Computed values

r2SCAN+rVV10 run on Dy1 Na1 Se2 (space group R3̄m), (101̄4) face, outermost layer Dy1 Na1 Se2, subsurface Dy1 Na1 Se2 (remark: 4f levels left out) finished: tensile surface stress averaged over directions = 0.6 N/m
r2SCAN+rVV10 run on Cd3 Hg1 Te4 (space group I4̄2m) finished: nearest neighbours (Cd–Te) = 2.82 Å, nearest neighbours (Hg–Te) = 2.83 Å
r2SCAN run on Ca2 Ga1 Pd2 (space group C2/c), V_Ca[0], Ca-rich finished: defect formation energy = 2.50 eV
r2SCAN with HSE06 band edges run on caesium hexafluorohafnate (space group P3̄m1), Sc_Hf (remark: further charges may be stable) finished: zero phonon line (electron capture at charge 0) = 6.07 eV, relaxation energy (electron capture at charge 0) = 2.68 eV, mean phonon energy (electron capture at charge 0) = 49 meV, lower bound on the Huang Rhys factor (electron capture at charge 0) = 54.9, classical barrier to nonradiative capture (electron capture at charge 0) = 1.07 eV, emission peak if radiative (electron capture at charge 0) = 3.39 eV